Calculated properties

HSE06 run on zinc oxide (ZnO), N–Na complex (N_O–Na_Zn), charge -1, spin 1/2, about C3v symmetry, nucleus: Na with 3 O at 2.16 to 2.17 Å and 1 N at 2.30 Å, part of the defect, 2.3 Å from the atom with the most spin (remark: the isotropic part lacks core polarization) finished: principal ²³Na hyperfine coupling constant (smallest in magnitude) = 29.7 MHz, intermediate-magnitude principal value of the ²³Na hyperfine tensor = 29.7 MHz, principal component of the sodium-23 hyperfine interaction with the greatest magnitude = 56.8 MHz
HSE06 run on aluminum nitride (AlN), Na substitutional on Al, charge +2, spin 1, about C3v symmetry, nucleus: Na with 4 N at 2.21 to 2.28 Å, part of the defect, 2.21 Å from the atom with the most spin (remark: the ground state is unsure; may be spin-contaminated; the isotropic part lacks core polarization) finished: principal ²³Na hyperfine coupling constant (smallest in magnitude) = 44.6 MHz, intermediate-magnitude principal value of the ²³Na hyperfine tensor = 76.7 MHz, principal component of the sodium-23 hyperfine interaction with the greatest magnitude = 76.7 MHz